## HfSnGeSi3N8 [Pm]
PBE results
density: 5.215 g/cm^3
average nearest-neighbor distance: 1.809 Å
lattice parameter a: 8.007 Å
cell parameter along the b axis: 3.117 Å
c: 8.062 Å
β angle of the conventional unit cell: 116.4 deg

## Ta<sub>2</sub>HfC<sub>3</sub> [I4/mmm]
PBE results
density: 13.71 g/cm^3
average nearest-neighbor distance: 2.241 Å
average distance between Hf and its 6 nearest neighbours: 2.277 Å

## TaZrTe<sub>3</sub>S [Pm]
PBE+D3(BJ) results
density: 7.505 g/cm^3
average nearest-neighbor distance: 2.654 Å
lattice parameter a: 6.375 Å
cell parameter along the b axis: 3.659 Å
c: 6.517 Å
β angle of the conventional unit cell: 90.46 deg

## In4AsP3 [Cm]
PBE results
density: 4.816 g/cm^3
average nearest-neighbor distance: 2.586 Å
lattice parameter a: 15.73 Å
cell parameter along the b axis: 4.237 Å
c: 7.336 Å
β angle of the conventional unit cell: 117.8 deg